DFT results

HSE06 on r2SCAN geometries predicts that the C vacancy at the Si core of the basal 90° Shockley partial in hexagonal SiC (P6_3mc) (4H polytype, Burgers vector 1/3⟨1-100⟩, line along ⟨11-20⟩, glide plane (0001), core structure: glide set, with the single-period reconstruction, one defect per 12.3 Å of line) (remark: the same calculation in r2SCAN missed its lab check in Si; may include the metastable core's own relaxation) has a binding energy to the dislocation (positive = attractive) at a Fermi level 0.76 eV above the VBM of 1.67 eV and a binding energy to the dislocation (positive = attractive) at a Fermi level 2.61 eV above the VBM of 3.18 eV.